DFT results

GB diffusion of Ta in the Σ5 (310)[001] symmetric tilt GB of fcc Cu
functional: RPBE
remark: the same calculation in r2SCAN missed its lab check
activation energy including any defect formation (along [001]): 1.54 eV
activation energy including any defect formation (along [1-30]): 1.82 eV
activation energy in the easiest direction minus the bulk's: -0.22 eV
activation energy in the easiest direction minus the bulk's, plus the segregation energy: -1.04 eV

carbon migration along a Σ5 [001](210) symmetric tilt grain boundary of bcc-Nb
functional: RPBE
remark: the same calculation in r2SCAN missed its lab check
activation energy including any defect formation (along [001]): 1.38 eV
activation energy including any defect formation (along [1-20]): 1.93 eV
activation energy in the easiest direction minus the bulk's: 0.04 eV
activation energy in the easiest direction minus the bulk's, plus the segregation energy: -0.70 eV

bulk diffusion of C in fcc Ag
functional: DFT-r2SCAN
remark: this method missed its lab check
activation energy including any defect formation: 0.85 eV

lattice diffusion of Cl in Mo
functional: RPBE
remark: the same calculation in r2SCAN missed its lab check
activation energy including any defect formation: 2.99 eV

bulk diffusion of Re in fcc Ir
functional: DFT-r2SCAN
remark: this method missed its lab check; not relaxed in its magnetic state
activation energy including any defect formation: 4.99 eV

Cu diffusion along the Σ5 (310)[001] symmetric tilt grain boundary in fcc Au
functional: DFT-PBEsol
remark: the same calculation in r2SCAN missed its lab check; may depend on the cell's width
activation energy including any defect formation (along [1-30]): 1.11 eV
activation energy in the easiest direction minus the bulk's: -0.45 eV
activation energy in the easiest direction minus the bulk's, plus the segregation energy: -0.71 eV

GB diffusion of O in the Σ5 (210)[001] symmetric tilt GB of fcc Rh
functional: DFT-r2SCAN
remark: this method missed its lab check
activation energy including any defect formation (along [001]): 0.86 eV
activation energy including any defect formation (along [1-20]): 1.06 eV
activation energy in the easiest direction minus the bulk's: -0.67 eV
activation energy in the easiest direction minus the bulk's, plus the segregation energy: -2.16 eV

O diffusion in bulk hcp Ru
functional: DFT-PBEsol
remark: the same calculation in r2SCAN missed its lab check
activation energy including any defect formation: 1.04 eV

Cu diffusion along the Σ7(321)[-111] STGB in fcc Al
functional: DFT-PBEsol
remark: the same calculation in r2SCAN missed its lab check
activation energy including any defect formation (along [-111]): 0.96 eV
activation energy including any defect formation (along [1-45]): 0.96 eV
activation energy in the easiest direction minus the bulk's: -0.38 eV
activation energy in the easiest direction minus the bulk's, plus the segregation energy: -0.80 eV

H diffusion along the coincidence interface of Ru(0001) with Ti-terminated TiN(111), surface cell ratio 16:13, misorientation 13.9°, ε1 = 0.3% and ε2 = 0.3% in TiN
functional: DFT-r2SCAN
remark: this method missed its lab check; an idealized interface
activation energy including any defect formation (along [2-1-10]): 0.66 eV
activation energy including any defect formation (along [01-10]): 0.66 eV
activation energy in the easiest direction minus the bulk's: 0.14 eV
activation energy in the easiest direction minus the bulk's, plus the segregation energy: -0.38 eV

Ru self-diffusion along the coincidence interface of Ru(0001) with Ti(0001), commensurate 16:13 supercell, rotated 13.9°, with Ti strained 2.2%/2.2%
functional: DFT-r2SCAN
remark: this method missed its lab check; an idealized interface; metastable, as the host can rebuild around the defect
activation energy including any defect formation (along [2-1-10]): 0.90 eV
activation energy including any defect formation (along [01-10]): 0.90 eV
activation energy in the easiest direction minus the bulk's: -4.37 eV

O diffusion along the coincidence interface of Cu(111) with bcc Ta(110), commensurate 14:10 supercell, rotated 10.2°, with Ta strained 3.1%/-2.7%
functional: RPBE
remark: the same calculation in r2SCAN missed its lab check; an idealized interface
activation energy including any defect formation (along [-101]): 1.53 eV
activation energy including any defect formation (along [1-21]): 1.53 eV
activation energy in the easiest direction minus the bulk's: 1.06 eV
activation energy in the easiest direction minus the bulk's, plus the segregation energy: -2.94 eV

Ru self-diffusion along the coincidence interface of Ru(0001) with Ta-terminated WC-type TaN(0001), surface cell ratio 16:13, misorientation 13.9°, ε1 = 2.2% and ε2 = 2.2% in TaN
functional: DFT-PBEsol
remark: the same calculation in r2SCAN missed its lab check; an idealized interface
activation energy including any defect formation (along [2-1-10]): 4.03 eV
activation energy including any defect formation (along [01-10]): 4.03 eV
activation energy in the easiest direction minus the bulk's: -1.54 eV

self-diffusion along the symmetric tilt grain boundary of hcp Ti (boundary plane (10-11), tilt axis [1-210])
functional: RPBE
remark: the same calculation in r2SCAN missed its lab check
activation energy including any defect formation (along [1-210]): 1.59 eV
activation energy including any defect formation (along [10-1-2]): 2.44 eV

Ni diffusion in bulk bcc W
functional: RPBE
remark: the same calculation in r2SCAN missed its lab check
activation energy including any defect formation: 4.53 eV

Rh self-diffusion along the coincidence interface of Rh(111) with Ti-terminated TiN(111), surface cell ratio 16:13, misorientation 13.9°, ε1 = -0.4% and ε2 = -0.4% in TiN
functional: RPBE
remark: the same calculation in r2SCAN missed its lab check; an idealized interface
activation energy including any defect formation (along [-101]): 2.97 eV
activation energy including any defect formation (along [1-21]): 2.97 eV
activation energy in the easiest direction minus the bulk's: -0.47 eV